First-principles data

compound, symmetry, measured, functional, result
In3SnPb2Sb3, R3, -, HSE06, cell volume per atom 30.4 Å3/atom
MnNi₂Ga, Fm3̄m, "ordered moment = 2.27 μB (for Mn, 230 K, Mn on Mn site)", N12, density of states within about 0.2 eV of the Fermi energy 0.691 states/eV per atom; mean Fermi speed 3.966 10⁵ m/s; spin polarisation in the vicinity of the Fermi level -32.62 %; maximum atom-resolved spin moment 3.184 Bohr magnetons